Simulation summary

* (C2H10N2)(C4H2O4) (#2): r2SCAN+rVV10 E_hull 125 meV/atom, cohesive energy 4.48 eV per atom, theoretical density 1.54 g cm⁻³
* Ag1 Cu1 F6 Rb1 (#5): r2SCAN effective mass of holes at 3° to the a-axis 16 mₑ